crystal, symmetry, theory, average on-site IFC (Co) [N/m], average on-site IFC (Ga) [N/m], average on-site IFC (Al) [N/m]
ordered CoGa0.2Al0.8, No. 123, r²SCAN, 190, 176, 181